Simulation summary

gas-phase ion-pair formation e⁻ + triaz → (CH3)2CHNNN⁻ + iPr⁺ + e⁻, parent molecule: the neutral radical of the 1,3-diisopropyltriazenido ligand | CCSD(T)//ωB97X-D3(BJ) (remark: not checked against measurements) | thermochemical threshold energy at 0 K 8.01 eV
dissociative ionization of gaseous BCl2(NC4H8) into BCl(NC4H8) + Cl⁺ + 2 e⁻ by electron impact, ligand: pyrrolidino | CCSD(T)//ωB97X-D3(BJ) (remark: not checked against measurements) | thermochemical threshold energy at 0 K 18.09 eV
gas-phase dissociative ionization e⁻ + Te(OH)(OtBu) → Te(OH)⁺ + OtBu + 2 e⁻ | PBE0-D3(BJ)//ωB97X-D3(BJ) (remark: not checked against measurements) | thermochemical threshold energy at 0 K 10.92 eV
the gas-phase dissociative electron attachment e⁻ + Co(CO)(NO)(py) → Co(CO)(py) + NO⁻, py: pyridine | r2SCAN-D4//ωB97X-D3(BJ) (remark: not checked against measurements) | thermochemical threshold energy at 0 K 1.94 eV
gas-phase dissociative ionization e⁻ + Ge(dmae)2 → Ge(dmae) + dmae⁺ (rearranged) + 2 e⁻, dmae: 2-dimethylaminoethoxo | PBE0-D3(BJ)//ωB97X-D3(BJ) (remark: not checked against measurements) | thermochemical threshold energy at 0 K 8.73 eV
gas-phase dissociative ionization e⁻ + CoCp(C4H6) → Co(C4H6)⁺ + Cp + 2 e⁻, ligand: butadiene | B2GP-PLYP-D3(BJ)//ωB97X-D3(BJ) (remark: not checked against measurements) | thermochemical threshold energy at 0 K 11.22 eV
gas-phase dissociative electron attachment e⁻ + Si(CH2tBu)Cl3 → Si(CH2tBu)Cl2⁻ + Cl | CCSD(T)//ωB97X-D3(BJ) (remark: not checked against measurements) | thermochemical threshold energy at 0 K 2.49 eV
gas-phase dissociative ionization e⁻ + CoCp(OH2) → Co(OH2) + Cp⁺ + 2 e⁻ | CCSD(T)//ωB97X-D3(BJ) (remark: not checked against measurements; a large triples correction) | thermochemical threshold energy at 0 K 12.09 eV